First-principles data

According to DFT (PBE), CrVO4 in P-421m (ε_biax = +2.4% in the (100) plane, all other strains zero) has a mean nearest-neighbour distance of 1.906 angstrom, a min. Cr–1NN distance of 1.957 angstrom and a longest Cr–X distance (X = first-shell neighbor) of 2.004 angstrom.
According to PBE+D3, SnZnO2 in P4mm (under 3 GPa) has a calculated bandgap of 1.0 eV.